{"formula": "added Ru atom in a-Si4O5N2", "case": "charge 0 e, most stable site in each amorphous cell, cell-averaged", "xc": "DFT-r2SCAN", "remark": "this method missed its lab check; a learned potential made the glass", "shortest Ru–X distance (X = any atom) [Å]": 1.98}
{"formula": "ZrO2 with the tetragonal P42/nmc structure", "case": "at its own relaxed lattice constants", "xc": "r2SCAN+rVV10", "volume per cation [Å3]": 33.58}
{"formula": "zinc-blende GaAs", "sg": "F-43m", "case": "interstitial Ta", "xc": "DD-RSH-CAM", "remark": "a lower state may be missing; this method missed its lab check", "q_max (stable charge states) [e]": 2, "lower limit of the stable charge states [e]": 0.00}
{"formula": "interstitial H near the interface of nitrided SiO2 on 4H-SiC(11-20)", "case": "1.5 Å into the amorphous SiO2 from interface 2, bonded to 1 N at charge +1, bonded to 1 Si at charge -1", "xc": "HISS", "remark": "one site in one model; one charge is only metastable; the defect moves or rebonds away from this site; its depth differs with its charge; the same calculation in HSE06 missed its lab check", "trap energy E_T − E_V for the +1/0 transition, with E_V of 4H-SiC [eV]": 3.89}
{"formula": "free-standing monolayer 1T-PtS2 with two S vacancies, one in each face and as close as they can be", "case": "laterally periodic 46-atom layer", "xc": "HSE06+rVV10 on r2SCAN+rVV10 geometries", "HOMO energy relative to the vacuum level [eV]": -6.33, "energy of the lowest unoccupied state referenced to the vacuum level [eV]": -5.17}
{"formula": "O vacancy near the interface of orthorhombic Hf0.5Zr0.5O2(100) on amorphous SiO2", "case": "site 1.8 Å inside orthorhombic Hf0.5Zr0.5O2, counted from interface 1, coordinated to 2 Hf and 1 Zr", "xc": "DFT-HSE06", "remark": "one site in one model", "integrated spin density in charge state +1 [μB]": 1, "d(Hf–Hf), shortest across the vacancy in the +1 charge state [Å]": 3.50, "Hirshfeld spin moment of the Zr atom carrying the most spin, charge state +1 [μB]": 0.31}
{"formula": "titanium silicide TiSi", "sg": "Pnma", "case": "freestanding 0.65 nm thick membrane with (100) surface orientation, made, conduction along [010] at 300 K, partitioned by atomic-sphere projection weights, slab of 8 atomic layers cleaved to leave Ti 0.86 Å above the underlying Si plane on each face", "xc": "DFT-r2SCAN", "remark": "very sensitive to the Fermi level", "layer-resolved ballistic conductance fraction (layer 1 from the top, Ti plane) [%]": 27.6, "layer-resolved ballistic conductance fraction (layer 2 from the top, Si plane) [%]": 2.8, "layer-resolved ballistic conductance fraction (layer 3 from the top, Si plane) [%]": 0.5, "layer-resolved ballistic conductance fraction (layer 4 from the top, Ti plane) [%]": 18.9, "layer-resolved ballistic conductance fraction (layer 5 from the top, Ti plane) [%]": 19.0, "layer-resolved ballistic conductance fraction (layer 6 from the top, Si plane) [%]": 0.5}
{"formula": "a 3-atom Ti cluster on bare WC(0001), ending in W", "case": "lowest form found, unreacted with the surface", "xc": "RPBE", "remark": "the same calculation in r2SCAN+rVV10 missed its lab check", "average adatom–adatom binding energy per atom of the cluster, isolated-adatom reference (positive = attractive) [eV]": 0.31, "reaction energy for cluster(N) → cluster(N−1) + isolated adatom, all adsorbed [eV]": 0.77, "energy per atom relative to the bulk metal [eV]": 0.22, "binding energy per atom relative to free atoms (positive = bound) [eV]": 4.59}
{"formula": "PF3 on Mo(110) with 6.8 preadsorbed O atoms per nm²", "case": "periodic surface cell of 1.75 square nanometres", "xc": "optB88-vdW//rev-vdW-DF2", "remark": "the same calculation in rev-vdW-DF2 missed its lab check on clean surfaces", "chemisorption or physisorption energy (negative if bound) [eV]": -1.42}
{"formula": "zinc sulfide ZnS", "sg": "F-43m", "case": "1/6[11-2](111) slip, glide set, ε_⊥ = +3% (tension positive), work against the corresponding fixed normal stress included", "xc": "LDA on r2SCAN geometries", "remark": "not checked against measurements", "unstable stacking fault energy γ_usf with relaxation only normal to the slip plane [mJ/m²]": 778, "generalised stacking fault energy at complete slip, with relaxation restricted to the normal direction [mJ/m²]": 9.5}
{"formula": "bare Ru(10-10)", "case": "reaction SiMe3(NMe2) → SiMe3* + NMe2* (SiMe3(NMe2) = (dimethylamino)trimethylsilane), 0.92 nm² cell", "xc": "r2SCAN+rVV10", "remark": "not checked against measurements; r2SCAN+rVV10's magnetism here may be an artefact", "ΔE_rxn (separated reactants → adsorbed products) [eV]": -2.11}
{"formula": "gaseous Co(OAc)3", "xc": "ωB97M-V//PBE0-D3(BJ)", "energy of the quintet relative to the singlet [kJ/mol]": 69.8, "singlet → triplet spin-state energy ΔE [kJ mol⁻¹]": 65.1}
{"formula": "a-Al2O3 with a surface OH coverage of 7.2 per nm²", "case": "reaction O-H* + Mo(NtBu)2(NMe2)2 → O-Mo(NtBu)2(NMe2)* + HNMe2 (Mo(NtBu)2(NMe2)2 = bis(tert-butylimido)bis(dimethylamido)molybdenum) at a full inhibitor layer of (dimethylamino)trimethylsilane (bound by SiMe3(NMe2) + H* → SiC3H9* + C2H7N; 2.7 per nm²), surface cell area 1.11 nm², p = 10 Pa", "xc": "transition-state theory on rev-vdW-DF2//r2SCAN+rVV10", "remark": "not checked against measurements; crowded by its periodic images; one patch of a glass that a learned potential made; the slab has a lower form; with estimated vibrations", "lg(r_net / s⁻¹) per site, competing pathways excluded, T = 150 °C": -32.2, "lg(r_net / s⁻¹) per site, competing pathways excluded, T = 250 °C": -27.2, "lg(r_net / s⁻¹) per site, competing pathways excluded, T = 350 °C": -23.7}
{"formula": "amorphous In-Ga oxide (In:Ga = 1:5)", "case": "Ga atom (bonded to 5 O; 3.23 Å from the defect) at interstitial H (charge -1; as H on metal; nearest metals Ga at 1.7 Å, In at 2.0 Å, Ga at 3.1 Å, Ga at 3.2 Å and Ga at 3.2 Å)", "xc": "DFT-r2SCAN", "remark": "not checked against measurements; a learned potential made the glass; usually not the lowest form at this charge; includes a lasting rearrangement of the glass; without the cell's charged background, about 0.2 eV higher per unit of positive charge; with the core hole its sign may differ", "initial-state gallium 1s core-electron binding energy minus its mean value in the film without defects [eV]": -0.04, "Ga 1s binding energy shift in the initial-state approximation, relative to the same atom without the defect [eV]": 0.04}
{"formula": "Ir substituted at the Zr position in non-crystalline Zr41Si11N48", "case": "site-averaged", "xc": "RPBE on r2SCAN geometries", "remark": "not checked against measurements; a learned potential made the glass", "formation energy of the substitutional atom, bulk Ir and Zr references [eV]": 3.81}
{"formula": "Ni", "sg": "Fm-3m", "case": "gold as a solute on the (111) face, surface: vicinal (332) (unreconstructed), step: B (close-packed, triangular microfacet), terrace width: 11.3 Å, line density: 1 Au/7.3 Å of step, site: substitutional Au_Ni (top layer, mid-terrace)", "xc": "RPBE on rescaled PBEsol geometries", "Au site moment, m(Au) [μB]": 0.0}
{"formula": "m-HfO2", "case": "W interstitial defect (W_i), charge +1, spin 1/2, about C1 symmetry, nucleus: Hf with 7 O at 2.10 to 2.26 Å and 1 W at 2.84 Å, 2.84 Å from the atom with the most spin", "xc": "DFT-HSE06", "remark": "hardly checked against measurements for such a metal; the isotropic part lacks core polarization", "principal component of A(¹⁷⁷Hf) with the smallest absolute value [MHz]": -4.93, "hafnium-177 hyperfine interaction tensor eigenvalue with the middle absolute value [MHz]": -5.55, "principal component of A(¹⁷⁷Hf) with the largest absolute value [MHz]": -6.42}
{"formula": "amorphous Ga2O3", "case": "Ga atom (neighbours O at 1.83, 1.85 and 1.93 Å; nearest metal Ga at 3.07 Å; 1.91 Å from the defect) with the most spin in its sphere at an O vacancy (charge +1; the missing O was bonded to 3 Ga; nearest metals Ga at 1.9 Å, Ga at 2.3 Å, Ga at 2.5 Å, Ga at 2.7 Å and Ga at 2.9 Å)", "xc": "DFT-r2SCAN", "remark": "a learned potential made the glass; the structure isn't a minimum in HSE06; this form is never the stable one in HSE06", "s-orbital spin population in the atom's PAW sphere [electrons]": 0.145, "atomic p spin population (PAW sphere) [electrons]": 0.109, "d-projected spin population within the atomic PAW sphere [electrons]": 0.003}
{"formula": "amorphous InGaZnO4 quenched at 3 K/ps", "case": "O atom (bonded to 1 In, 1 Ga and 1 Zn; 2.88 Å from the defect) at an O vacancy (charge 0; the missing O was bonded to 1 In, 1 Ga and 2 Zn; nearest metals Zn at 1.7 Å, Ga at 1.8 Å, Zn at 2.3 Å, In at 2.4 Å and Zn at 2.9 Å)", "xc": "DFT-r2SCAN", "remark": "such values missed their lab check; a learned potential made the glass; the sign means little, as η is near 1", "C_Q (e²qQ/h) of ¹⁷O [MHz]": 4.52, "EFG asymmetry parameter η": 0.91}
{"formula": "amorphous In-Ga oxide (In:Ga = 2:1)", "case": "Ga atom (bonded to 4 O; 3.61 Å from the defect) at an O vacancy (charge 0; the missing O was bonded to 1 In and 2 Ga; nearest metals In at 1.7 Å, Ga at 1.8 Å, Ga at 2.5 Å, Ga at 3.3 Å and In at 3.4 Å)", "xc": "HSE06 on r2SCAN geometries", "remark": "such values missed their lab check; a learned potential made the glass; includes a lasting rearrangement of the glass; the sign means little, as η is near 1", "⁷¹Ga quadrupolar coupling constant C_Q [MHz]": -17.1}
{"formula": "amorphous HfSiO4 network", "case": "reaction Si-O + H2 → Si-H + H-O of one molecule with one Si-O bond, attack at the Si of one SiO4 unit, 1.62 Å bond taken as typical, leaving O shared by 2 Si with a bridging angle of 133°", "xc": "PBE0-D3(BJ) on r2SCAN+rVV10 geometries", "remark": "a learned potential made the glass", "theoretical gamma-point energy gap of the simulation cell before exposure to the molecule [eV]": 6.57, "theoretical HOMO–LUMO gap of the reactant-complex cell at Γ [eV]": 6.58, "theoretical supercell bandgap at the Γ point in the transition state [eV]": 5.94, "theoretical Γ-point electronic gap of the cell in the reaction's final state [eV]": 6.50}
{"formula": "saddle point for the gas-phase MoO2I2 + SiH4 → MoO2(SiH3)I + HI silylation reaction", "case": "singlet pathway", "xc": "ωB97X-D3(BJ)", "bond-forming H···I distance [Å]": 1.70, "Mayer bond order (MBO) of the H–I bond being formed": 0.67}
{"formula": "wurtzite AlN", "sg": "P63mc", "case": "O on N's site next to Si on Al's site, in its lowest form at each charge", "xc": "DFT-HSE06", "remark": "a charge isn't stable at this strain; not checked against measurements", "thermodynamic transition level ε(0/-1) relative to the valence band maximum at a hydrostatic volumetric strain of +1.5% [eV]": 5.551, "ε(0/-1) − E_VBM at +2% biaxial (001) strain [eV]": 5.443, "(0/-1) charge transition level above the VBM at +1% strain under uniaxial stress along [100], most favorable defect orientation [eV]": 5.561}
{"formula": "a Si dangling bond (backed by one Ge, one O and one Si) near the interface of HfO2/SiO2 on Si0.5Ge0.5(001) strained to Si", "case": "0.4 Å into the Si0.5Ge0.5 from interface 4, the lower (001) face of Si0.5Ge0.5 against SiO2", "xc": "DFT-HSE06", "remark": "one site in one model; this method failed its lab check on Si and SiC", "Fermi level position above the Si0.5Ge0.5 VBM where the stable charge state changes between 0 and -1 [eV]": 0.51}